DFT results

DFT-r2SCAN gives Y2Ru5GeB2 (P4/mbm, #127) a colour CIELAB (L*) of 70, a colour CIELAB (a*) of 3, a colour CIELAB (b*) of -1 and a colour CIELAB (C*) of 3. DFT-r2SCAN gives HfTi2PtN (P4/mmm, #123) a colour CIELAB (L*) of 75, a colour CIELAB (a*) of -1, a colour CIELAB (b*) of 1 and a colour CIELAB (C*) of 1. DFT-r2SCAN predicts that LaCuAl2 (Cmcm, #63) has a colour CIELAB (L*) of 76, a colour CIELAB (a*) of 1, a colour CIELAB (b*) of -1 and a colour CIELAB (C*) of 2. DFT-r2SCAN gives Ba6Mg5In (Immm, #71) a colour CIELAB (L*) of 79, a colour CIELAB (a*) of -1, a colour CIELAB (b*) of 4 and a colour CIELAB (C*) of 4.